First-principles data

- KNa5H4F2 in Cm, monoclinic: LDA energy of mixing from K3H2F and Na3H2F in the P-3m1 structure 20.48 meV/atom